Simulation summary

a Ge dangling bond (backed by three Ge) with B in place of the Ge near the interface of GeO2 on Ge(001) (0.8 Å into the Ge from interface 1) was studied in TASK (remark: one site in one model; one charge is only metastable; the same calculation in HSE06 missed its lab check), where its energy of the -1/-2 charge transition level above the valence-band maximum of germanium equals 1.05 eV.